DFT results

r2SCAN+rVV10 gives Cu3Ge(100)/InF3(0001) (remark: this method failed a lab check: work of separation) a work of interfacial separation of 0.457 J/m2. r2SCAN+rVV10 gives Fm-3m TiN(100) on I4/mcm Hf2Si(211), fit 2 a work of interfacial separation of 2.36 J/m2, a closest atomic contact across the interface of 2.20 Å and a ΔΦ (TiN relative to Hf2Si) of -1.45 eV. r2SCAN+rVV10 predicts that HfC(100)/cubic ZnS(110), lattice match 2 (remark: this method failed a lab check: work of separation) has a work of interfacial separation of 0.843 J/m2. r2SCAN+rVV10 gives KCl(100)/RbSmSe2(0001) a work of interfacial separation of 0.152 J/m2, a closest atomic contact across the interface of 3.21 Å and a dipole potential step across the interface of 1.04 eV. r2SCAN+rVV10 gives SrO(100)/CsAgO(110), lattice match 2 a work of interfacial separation of 0.602 J/m2, a closest atomic contact across the interface of 2.57 Å and a dipole potential step across the interface of 0.939 eV. r2SCAN+rVV10 gives MgBe2N2(0001)/ZnGa2O4(111) a work of interfacial separation of 2.55 J/m2, a closest atomic contact across the interface of 1.64 Å and a dipole potential step across the interface of 1.13 eV. r2SCAN+rVV10 predicts that Fd-3m LaPt2(110) on Fm-3m CaF2(110) (remark: this method failed a lab check: work of separation) has a work of interfacial separation of 0.938 J/m2. r2SCAN+rVV10 predicts that TiN(100)/ScF3(100) (remark: this method failed a lab check: work of separation) has a work of interfacial separation of 0.556 J/m2. r2SCAN+rVV10 gives Ti2AlC(0001)/cubic C(100), lattice match 2 (remark: this method failed a lab check: work of separation) a work of interfacial separation of 5.92 J/m2. r2SCAN+rVV10 predicts that I-42d CuAlTe2(001) on F-43m CdS(100), fit 2 has a work of interfacial separation of 2.00 J/m2, a closest atomic contact across the interface of 2.28 Å and a dipole potential step across the interface of -0.318 eV. r2SCAN+rVV10 gives Fm-3m SrF2(110) on Cmc21 K2S3(100), fit 2 a work of interfacial separation of 0.311 J/m2, a closest atomic contact across the interface of 2.56 Å and a dipole potential step across the interface of -1.25 eV. r2SCAN+rVV10 predicts that SrF2(110)/AlInP2(100) [zincblende (110)], lattice match 3 has a work of interfacial separation of 0.623 J/m2, a closest atomic contact across the interface of 1.72 Å and a dipole potential step across the interface of -1.59 eV. r2SCAN+rVV10 gives Fm-3m CaF2(110) on R-3c Ba3W2O9(11-23) a work of interfacial separation of 0.773 J/m2, a closest atomic contact across the interface of 2.17 Å and a dipole potential step across the interface of -0.970 eV. r2SCAN+rVV10 predicts that Fm-3m NiSi2(110) on Pm-3m BaSnO3(100) (remark: this method failed a lab check: work of separation) has a work of interfacial separation of 1.42 J/m2. r2SCAN+rVV10 predicts that LaYO3(110)/6H SiC(0001)B has a work of interfacial separation of 2.48 J/m2, a closest atomic contact across the interface of 1.61 Å and a dipole potential step across the interface of -3.05 eV. r2SCAN+rVV10 gives NaCl(100)/BaZnOS(010) a work of interfacial separation of 0.426 J/m2, a closest atomic contact across the interface of 2.78 Å and a dipole potential step across the interface of -1.57 eV.